Simulation summary

SrLu2O4 in Cmcm, (130) surface by DFT-r2SCAN -> ionisation energy 4.20 eV
Ca4HfTi3Si4O20 (120) surface in P-1, no. 2 by DFT-r2SCAN -> ionisation energy 6.84 eV
Ag3SbSe2S2 (010) surface in Pmn21, no. 31 by r2SCAN+rVV10 -> ionisation energy 5.53 eV
wurtzite ZnSe in P63mc, (10-10) surface by r2SCAN+rVV10 -> ionisation energy 5.93 eV [measured: ZnSe (F-43m): ionisation energy 6.7 eV (approximate)]
Li2Bi2Nb2O9 (0001) surface in P-3c1, no. 165 by DFT-r2SCAN -> ionisation energy 4.95 eV
baddeleyite-type tantalum oxide nitride (11-1) surface by DFT-r2SCAN -> ionisation energy 6.54 eV
diboron trioxide (010) surface in Imm2, no. 44 by DFT-r2SCAN -> ionisation energy 8.25 eV
Si3C2S2 (001) surface in P42/nmc, no. 137 by r2SCAN+D4 -> ionisation energy 5.21 eV
diphosphorus trisulfide (001) surface in P21, no. 4 by r2SCAN+rVV10 -> ionisation energy 6.01 eV
Ti3SnO8 (010) surface in Immm, no. 71 by r2SCAN+rVV10 -> ionisation energy 8.02 eV
Ag2PdO3 in Cm, (010) surface by DFT-r2SCAN -> ionisation energy 5.37 eV
FeCrO3 (120) surface in Pna21, no. 33 by r2SCAN+U -> ionisation energy 5.52 eV
MnCrSe2 in C2/m, (100) surface by DFT-r2SCAN -> ionisation energy 5.13 eV
monocalcium gallate (100) surface in P21/c, no. 14 by DFT-r2SCAN -> ionisation energy 6.03 eV
Ba3Bi2O (010) surface in Pbam, no. 55 by r2SCAN+rVV10 -> ionisation energy 1.81 eV
Ba3MgGeN4 (001) surface in Pnna, no. 52 by DFT-r2SCAN -> ionisation energy 2.06 eV
Pb2Ni3O8 in C2/m, (110) surface, no spin by r2SCAN+U -> ionisation energy 5.12 eV
AgZn2GaTe4 (102) surface in I-42m, no. 121 by r2SCAN+rVV10 -> ionisation energy 5.32 eV
CuAsTeSe (001) surface in Pnma, no. 62 by r2SCAN+rVV10 -> ionisation energy 4.87 eV
InAl4Bi2Sb3 in R3m, (11-20) surface by r2SCAN+rVV10 -> ionisation energy 4.78 eV
scandium zirconate (111) surface in P-1, no. 2 by DFT-r2SCAN -> ionisation energy 6.73 eV
PrFeO4 in Cmc21, (130) surface by DFT-r2SCAN (remark: 4f levels left out) -> ionisation energy 5.61 eV
Cs2CdSnTe4 (001) surface in C2/c, no. 15 by r2SCAN+rVV10 -> ionisation energy 4.39 eV
GaBCH3F3 (0001) surface in P-3m1, no. 164 by r2SCAN+D4 -> ionisation energy 7.22 eV
ReO3-type ferric fluoride (110) surface in Pm-3m, no. 221 by r2SCAN+U -> ionisation energy 10.31 eV
SiPF7 in Pmn21, (100) surface by r2SCAN+rVV10 -> ionisation energy 8.06 eV
NaScS2 (10-14) surface in R-3m, no. 166 by DFT-r2SCAN -> ionisation energy 5.47 eV
aluminium molybdate (01-12) surface in R-3, no. 148 by DFT-r2SCAN -> ionisation energy 8.53 eV
ilmenite-type NiMnO3 (0001) surface by r2SCAN+U -> ionisation energy 5.78 eV
Sr2AuSb (111) surface in Fm-3m, no. 225 by r2SCAN+rVV10 -> ionisation energy 3.00 eV
CuNOF4 (100) surface in I4cm, no. 108 by r2SCAN+U+rVV10 -> ionisation energy 8.85 eV
MgNiO2 (10-14) surface in R-3m, no. 166 by r2SCAN+U -> ionisation energy 4.97 eV